Computed values

[r²SCAN+rVV10] NiGeS (space group Pmn21): heat of formation = -0.44 eV/atom
[r2SCAN] CoNi4Zn2Si8 (space group R-3m): heat of formation = -0.34 eV/atom
[r2SCAN] ZnAuPd2 (space group P4/mmm): heat of formation = -0.35 eV/atom
[r²SCAN+D4] Pt3Se4 (space group R-3m): heat of formation = -0.39 eV/atom
[r2SCAN] BaAgHSe (space group P4/nmm): heat of formation = -0.95 eV/atom
[r2SCAN] KInSb3P (space group Pnma): heat of formation = -0.33 eV/atom
[r²SCAN+U] Ca2VO4(O2) (space group P21/c): heat of formation = -2.58 eV/atom
[r2SCAN] Ca10Sc2N7 (space group P-3m1): heat of formation = -1.10 eV/atom
[r2SCAN] Li2MgThS4 (space group I-42m): heat of formation = -1.72 eV/atom
[r2SCAN] BeZnSe2 (space group P-4m2): heat of formation = -0.87 eV/atom
[r²SCANh] Ta2V4O9 (space group P3c1): heat of formation = -2.84 eV/atom
[r²SCAN+rVV10] MoWSeS3 (space group P3m1): heat of formation = -0.87 eV/atom
[r2SCAN] Ga3CdAc (space group I-4m2): heat of formation = -0.51 eV/atom
[r2SCAN] Al2GaC (space group P3m1): heat of formation = 0.06 eV/atom
[r2SCAN] Au3Ag2Pd3 (space group I-4m2): heat of formation = -0.12 eV/atom
[r²SCAN+rVV10] CdPbSiS4 (space group P212121): heat of formation = -0.76 eV/atom